Calculated properties

amorphous InGaZnO₄ with 6.9 OH/nm², reaction Ru(tmm)(CO)3 → Ru(tmm)(CO)2* + CO (Ru(tmm)(CO)3 = tricarbonyl(trimethylenemethane)ruthenium), 1.16 nm² cell by optB88-vdW//r²SCAN+rVV10 (remark: r2SCAN+rVV10 missed its lab check on barriers; one patch of a glass that a learned potential made; the slab has a lower form) → activation energy Ea referenced to the adsorbed state 1.52 eV, ΔETS (vs. separated reactants) 0.56 eV